Computed values

When ScNbGe4 (F222) is calculated with r2SCAN, the density of states N(E) averaged over approximately EF ± 0.2 eV is 0.318 states/eV per atom.

When CoZn5O6 (P3m1) is calculated with rigid-ion Morse (force field), the volume is 11.7 Å^3/atom.

When Sb2Sn2O7 (Fd-3m) is calculated with PBEsol (remark: without LO-TO splitting), the highest Γ-point phonon frequency is 703 cm^-1.

We ran LDA on ordered Ga0.75Al0.25As0.25P0.5Sb0.25 (Aem2) (remark: doubtful) and found that its directionally averaged hole effective mass (harmonic mean) is 0.288 m₀.